Computed values

* GeSiHI [P3m1]: r2SCAN meta-GGA computed Kane parameter E$_{p}$ for the transition across the lowest direct bandgap 4.34 eV, computed offset of the absorption edge above E$_{g}$ 0.02 eV
* HfTiN2 [I41/amd]: isotropic Eliashberg theory in PBEsol isotropic Migdal–Eliashberg critical temperature 11.6 K